Calculated properties

When the splitting of surface-bound Si$_{2}$H$_{6}$ into 2 surface-bound SiH$_{3}$ fragments on ruthenium(0001) with a pre-existing chlorine coverage of 5.9 atoms per nm² (1.02 nm² cell) is calculated with r2SCAN+rVV10//rev-vdW-DF2 (remark: the same calculation in rev-vdW-DF2 missed its lab check on clean surfaces' barriers; an adsorbate has partly split; it may split as it lands; the barrier may be too low, as DFT didn't follow the whole path), the activation barrier from the adsorbed reactant is 0.45 eV.

When the reaction Al(N(CH3)2)(iPr-amd)* → Al(N(CH3)2)* + iPr-amd* on Al-terminated NiAl(100) (iPr-amd: N,N'-diisopropylacetamidinate) is calculated with RPBE//rev-vdW-DF2, the activation barrier from the adsorbed reactant is 0.41 eV.

When chd* → cyclo[CH$_{2}$CHCHCHCHCH]* + H* on Rh(111) with 3.0 PF$_{3}$ nm⁻² preadsorbed (1.01 nm² cell, chd: 1,3-cyclohexadiene) is calculated with RPBE//rev-vdW-DF2 (remark: the saddle is mainly another motion than the bond's breaking), the activation barrier from the adsorbed reactant is 0.42 eV.